Simulation summary

DFT-r2SCAN gives glassy La$_{0.5}$Ti$_{0.42}$Zr$_{0.08}$O$_{1.75}$ (remark: a learned potential made the glass) a static dielectric constant ε$_0$ of 23.5.

DFT-r2SCAN predicts that glassy SiMgO$_x$N$_y$ (Si:Mg = 86:14, O:N = 75:25) (remark: a learned potential made the glass) has a static dielectric constant ε$_0$ of 5.99.

DFT-r2SCAN predicts that amorphous Sb40S41Se10Te9 (remark: a learned potential made the glass) has a static dielectric constant ε$_0$ of 25.9.

DFT-r2SCAN predicts that glassy Si$_{0.5}$Ta$_{0.5}$O$_{2.25}$ (remark: a learned potential made the glass) has a static dielectric constant ε$_0$ of 8.85.

DFT-r2SCAN predicts that glassy Si$_{0.59}$La$_{0.21}$B$_{0.15}$Zr$_{0.05}$O$_{1.82}$ (remark: a learned potential made the glass) has a static dielectric constant ε$_0$ of 7.71.

DFT-r2SCAN gives glassy SiBO$_x$N$_y$ (Si:B = 80:20, O:N = 40:60) (remark: a learned potential made the glass) a static dielectric constant ε$_0$ of 6.38.

DFT-r2SCAN predicts that glassy Si$_{0.43}$N$_{0.5}$O$_{0.07}$ (2.838 g/cc) (remark: a learned potential made the glass) has a static dielectric constant ε$_0$ of 7.91.

DFT-r2SCAN gives amorphous Si72Y23Al5 oxynitride with 72% N (remark: a learned potential made the glass) a static dielectric constant ε$_0$ of 11.7.

DFT-r2SCAN gives glassy SiAlO$_x$N$_y$ (Si:Al = 64:36, O:N = 65:35) (remark: a learned potential made the glass) a static dielectric constant ε$_0$ of 7.32.

DFT-r2SCAN gives glassy Ge$_{0.21}$Te$_{0.29}$Se$_{0.5}$ (remark: a learned potential made the glass) a static dielectric constant ε$_0$ of 11.5.

DFT-r2SCAN gives glassy Si–B–C–N (24 at.% Si, 20 at.% B, 38 at.% C and 18 at.% N, 3.048 g/cc) (remark: a learned potential made the glass) a static dielectric constant ε$_0$ of 12.5.

DFT-r2SCAN predicts that glassy Ge–Te–Se (10 at.% Ge, 10 at.% Te and 80 at.% Se) (remark: a learned potential made the glass) has a static dielectric constant ε$_0$ of 10.6.

DFT-r2SCAN predicts that amorphous H46B35C14Si5 at 1.789 g/cm³ (remark: a learned potential made the glass) has a static dielectric constant ε$_0$ of 7.01.

DFT-r2SCAN predicts that glassy Ti$_{0.69}$Nb$_{0.19}$Bi$_{0.12}$O$_{2.035}$ (remark: a learned potential made the glass) has a static dielectric constant ε$_0$ of 28.7.

DFT-r2SCAN predicts that amorphous Si oxynitride with 5% N (remark: a learned potential made the glass) has a static dielectric constant ε$_0$ of 4.09.

DFT-r2SCAN gives glassy La$_{0.5}$Al$_{0.31}$Hf$_{0.19}$O$_{1.595}$ (remark: a learned potential made the glass) a static dielectric constant ε$_0$ of 18.8.

DFT-r2SCAN gives glassy ZrLaO$_x$N$_y$ (Zr:La = 75:25, O:N = 80:20) (remark: a learned potential made the glass) a static dielectric constant ε$_0$ of 26.5.

DFT-r2SCAN predicts that glassy Zn$_{0.71}$W$_{0.2}$In$_{0.09}$O$_{1.445}$ (remark: a learned potential made the glass) has a static dielectric constant ε$_0$ of 14.1.

DFT-r2SCAN gives glassy Si$_{0.5}$Ba$_{0.35}$Ti$_{0.15}$O$_{1.65}$ (remark: a learned potential made the glass) a static dielectric constant ε$_0$ of 10.7.

DFT-r2SCAN predicts that glassy Si$_{0.5}$Y$_{0.32}$Al$_{0.18}$O$_{1.75}$ (remark: a learned potential made the glass) has a static dielectric constant ε$_0$ of 8.83.

DFT-r2SCAN predicts that glassy Ti$_{0.8}$Nb$_{0.2}$O$_{2.1}$ (remark: a learned potential made the glass) has a static dielectric constant ε$_0$ of 31.0.

DFT-r2SCAN gives amorphous Si50B22P21Al7 oxide (remark: a learned potential made the glass) a static dielectric constant ε$_0$ of 4.13.

DFT-r2SCAN gives glassy Ta$_{0.52}$Nb$_{0.28}$Ba$_{0.2}$O$_{2.2}$ (remark: a learned potential made the glass) a static dielectric constant ε$_0$ of 18.1.

DFT-r2SCAN gives amorphous Si0.53Al0.47Ox (remark: a learned potential made the glass) a static dielectric constant ε$_0$ of 5.47.

DFT-r2SCAN gives glassy Si$_{0.7}$Al$_{0.15}$P$_{0.15}$O$_2$ (remark: a learned potential made the glass) a static dielectric constant ε$_0$ of 3.96.

DFT-r2SCAN predicts that glassy Bi$_{0.44}$Pb$_{0.36}$Ba$_{0.2}$O$_{1.22}$ (remark: a learned potential made the glass) has a static dielectric constant ε$_0$ of 15.9.

DFT-r2SCAN predicts that glassy Ge$_{0.2}$Sb$_{0.26}$Se$_{0.54}$ (remark: a learned potential made the glass) has a static dielectric constant ε$_0$ of 22.7.

DFT-r2SCAN predicts that glassy Ti$_{0.8}$Zr$_{0.2}$O$_2$ (remark: a learned potential made the glass) has a static dielectric constant ε$_0$ of 30.6.

DFT-r2SCAN predicts that glassy Al$_{0.69}$Zn$_{0.31}$O$_{1.345}$ (remark: a learned potential made the glass) has a static dielectric constant ε$_0$ of 10.1.

DFT-r2SCAN gives glassy Hf$_{0.57}$Al$_{0.43}$O$_{1.785}$ (remark: a learned potential made the glass) a static dielectric constant ε$_0$ of 15.3.

DFT-r2SCAN predicts that amorphous Al76B24 oxynitride with 24% N (remark: a learned potential made the glass) has a static dielectric constant ε$_0$ of 8.37.

DFT-r2SCAN predicts that glassy SiCaBO$_x$N$_y$ (Si:Ca:B = 68:20:12, O:N = 92:8) (remark: a learned potential made the glass) has a static dielectric constant ε$_0$ of 5.75.